Simulation summary

Stillinger-Weber (force field) gives Zn₅S₄Se [Imm2] an incompressibility of 81 GPa. r²SCAN gives SrMgCu₂Ag₂ [P3̄m1] (in the unit cell of SrMgCu₂Zn₂) a mean NN distance of 2.684 Å and a ⟨d_NN⟩ (Ag site, 7-fold coordination) of 2.684 Å. HISS+SOC predicts that Mg4SSe2Te [R3m] has a calculated energy gap of 2.42 eV. HSE gives PdNiF₆ [R3̄] a cell parameter a of 5.019 Å, a c of 13.49 Å, a ρ of 4.725 g/cm³, a mean NN distance of 1.917 Å, a shortest Pd–neighbor distance in the first coordination shell of 1.905 Å and a distance from palladium to the furthest atom in its first coordination sphere of 1.905 Å. As measured, it has a = 4.93, c = 13.7 Å (LiSbF6 type). TASK gives Mg₂CdZnTe₄ [P4̄m2] ((110) plane strained biaxially by +3%, remaining dimensions unchanged) a calculated minimum direct band gap of 2.678 eV. r²SCAN gives Ta₃CrRu₄ [Im3̄m] a calculated energy gap of 0.00 eV. rev-vdW-DF2 gives NaLuO2 [P63/mmc] (at 6 GPa) a calculated minimum direct band gap of 3.738 eV. r²SCAN gives MgCu₂SnSSe₃ [Cm] a ⟨d_NN⟩ (Cu site, 4-fold coordination) of 2.395 Å. WC predicts that TiPd₅ [Cmmm] has a density of states within about 0.2 eV of the Fermi energy of 0.586 states/eV per atom. r²SCAN predicts that BaCuAlSi₂ [I4̄m2] has a mean atomic volume of 19.8 A^3/atom. PET-OMAD-S (machine-learned potential) predicts that SrAl₂H₂ [P3̄m1] has an incompressibility of 42 GPa. PET-OMAD-S (machine-learned potential) predicts that Cs2HgGeSe4 [I-42m] (-3.6% uniaxial strain along [110]) has a mean atomic volume of 31.0 A^3/atom. r²SCAN predicts that Na₂CaSiSe₄ [I4̄2m] has an electron band mass of 0.49 m_e. GGA-PBEsol gives CdZn₂SeTe₂ [P3m1] a frequency of the lowest Γ-point optical mode (negative values denote imaginary frequencies) of 29.20 cm-1, an average lattice thermal conductivity at 300 K of 3.709 W/mK, a phonon thermal conductivity perpendicular to the c-axis at 300 K of 3.883 W/mK and a direction-averaged lattice contribution to the thermal conductivity at 300 K with every element isotopically pure of 3.777 W/mK. DFT-LDA gives SrCa2I6 [P-6] a formation enthalpy of -1.97 eV/atom. GGA-PBEsol gives Mn₂FeNi [Pmm2] (at 4 GPa) a calculated energy gap of 0.00 eV.